According to DFT-r2SCAN, a Pb substitutional on Li in RhLiNa2H6 (Fm-3m) (1/4 substitution) (remark: doubtful: the moment doesn't fit the electron count, so bands are partly filled on this k-mesh) has a net spin magnetization integrated over the cell of 0.852 μB and a highest spin moment of any atom of 0.200 μB. According to DFT-r2SCAN, the (001) facet of SnRuCe (C2/m) (14.4 Å thick) has an average distance from each atom to its closest neighbor of 2.382 Å, a vertical distance between the film's topmost and bottommost nuclei of 12.69 Å and a shortest interatomic contact of 2.139 Å. According to DFT-r2SCAN, the (11-20) facet of GaSc4C2Sb (P-6m2) (5.0 Å thick) has a specific surface energy of 1.5 J m⁻². At the DFT-r2SCAN level, a slab cut parallel to the (0001) plane of Sn2Sc6O (thickness ≈ 10 Å, indices referred to the ordered cell) shows a mean density of states in a window of roughly ±0.2 eV centred on EF of 1.187 states/eV per atom. According to r2SCAN+D3(BJ)-ATM, a sheet of Hf3S2SeTe3 (Cm) (1 layer) has an IP of 4.9 eV. According to DFT-PBEsol, the (11-20) facet of FeOsBaO6 (P312) (10.2 Å thick) (remark: doubtful) has an IP of 5.3 eV. According to DFT-PBEsol, the (001) facet of neptunium mononitride (NpN) (Fm-3m) (9.6 Å thick) (remark: doubtful: differences from other cells or methods may come from unequal k-meshes, smearings or other settings) has a highest spin moment of any atom of 2.722 μB. At the DFT-PBEsol level, the (110) surface of Ti2ZnGe3 (Amm2) (7.7 Å film) shows a calculated electronic band gap of 0.0 eV. At the HSEsol level, Al substituting for B (site 1 of 3) in YB4 (P4/mbm) (1 in 32) shows a mean density of states in a window of roughly ±0.4 eV centred on EF of 0.103 states/eV per atom. At the HISS level, Ni3PtSi5 (P3m1) shows a mean density of states in a window of roughly ±0.4 eV centred on EF of 0.217 states/eV per atom. At the DFT-r2SCAN level, a neutral C-on-N antisite defect in Nb3CN2 (Immm) (calculated in a cell of 30 atoms) shows a mean density of states in a window of roughly ±0.4 eV centred on EF of 0.373 states/eV per atom. According to DFT-HSE06, the (100) facet of GaLa5Se4 (I4/m) (14.4 Å thick) has a calculated electronic band gap of 0.0 eV. According to PBEsol+D3, Cd2AlIn3O8 (R-3m) (remark: doubtful: it includes the strain energy of another functional's geometry) has a CdIn2O4–CdAl2O4 mixing energy (Fd-3m endmembers as reference) of 25.36 meV/atom. According to r2SCAN+D3(BJ)-ATM+SOC, the (001) facet of AlAg (P21/m) (6.6 Å thick) (remark: doubtful) has a work function of 4.3 eV. According to rMS-RPBEl, the (10-10) facet of RhIrTa (P63/mmc) (15.2 Å thick) has a calculated electronic band gap of 0.0 eV. According to DFT-HSE06, the (100) surface of MoNiSi (Pnma) (11.9 Å film) (remark: doubtful: it includes the strain energy of another functional's geometry) has a specific surface energy of 3.1 J m⁻². According to DFT-r2SCAN, Sn substituting for Al (next to 7 Ag and 5 Al) in Ag5Al7 (P2/m) (1 in 14) has a cell length a of 5.765 Å, a b-axis length of 3.976 Å, a c-axis length of 9.248 Å, an average of the 12 shortest interatomic distances from the doping site of 2.953 Å and a volume change per atom of 2.542 %. According to GAM, Fe3VSc4O12 (P-1) (remark: doubtful: it includes the strain energy of another functional's geometry) has a formation energy from the elements of -2.1 eV atom⁻¹. According to DFT-HSE06, Ba4SbAsH2 (Imma) has a CBM effective mass of 0.27 m_0. According to DFT-HSE06, a Pd substitutional on Ag in Ag2Au2Sr (I4/mmm) (1/10 substitution) has a mean density of states in a window of roughly ±0.4 eV centred on EF of 0.267 states/eV per atom. According to HSEsol, an Au substitutional on In in CuAl2-type In2Ag (1/16 substitution) has a mean density of states in a window of roughly ±0.4 eV centred on EF of 0.323 states/eV per atom. At the PET-OMAD-S (machine-learned potential) level, Pt substituting for Ag in Ca2AgIn (Fm-3m) (1 in 8) shows a substitution energy of -0.8 eV. At the DFT-PBEsol level, AlPd2Sc4 (R-3m) shows a mean atomic volume of 19 Å³ per atom. According to DFT-PBEsol, Lu substituting for Y (next to 2 Al, 10 Y and 1 Zn) in Y8ZnAl2 (P-1) (1 in 24) has a mean density of states in a window of roughly ±0.4 eV centred on EF of 1.054 states/eV per atom. According to r2SCAN+rVV10, MoZnInF6 (P312) has a CBM effective mass of 0.91 m_0. According to DFT-HSE06, the (11-20) facet of Ni2CoFe (P-3m1) (7.4 Å thick) has a net spin moment of 1.7 μ_B/atom. According to PBEsol+DMFT, a Sn substitutional on Ga in full-Heusler GaCo2Fe (1/8 substitution) has a largest local d moment surviving at long times in the paramagnet of 2.588 μB and a maximum equal-time d-shell moment of 2.789 μB. According to DFT-HSE06, a (10-11) film of Zn4Al (about 10 Å thick ({733} on the underlying cubic axes), with Cd for the outermost Zn) has a calculated electronic band gap of 0.0 eV. At the DFT-HSE06 level, an Y substitutional on Sr in Pt4SrP6 (C2/c) (1/4 substitution) shows a calculated maximum bandgap in the neighbourhood of the Fermi energy of 0.599 eV and a calculated highest occupied to lowest unoccupied eigenvalue gap of 0.000 eV. At the HISS level, the (10-10) facet of Al3PdIr2Zr3 (P-62m) (18.5 Å thick) shows a calculated electronic band gap of 0.0 eV. At the DFT-HSE06 level, a neutral vacancy on the Sr sublattice (site 3 of 3) in Ga3Sr3N5 (P-1) (calculated in a cell of 44 atoms) shows a calculated maximum bandgap in the neighbourhood of the Fermi energy of 1.133 eV, a calculated highest occupied to lowest unoccupied eigenvalue gap of 1.133 eV, a net spin magnetization integrated over the cell of 2 μB and a highest spin moment of any atom of 0.675 μB. According to DFT-PBEsol, the (110) facet of fluorite-type Sn2Pt (Fm-3m) (11.4 Å thick) has a mean density of states in a window of roughly ±0.2 eV centred on EF of 0.443 states/eV per atom.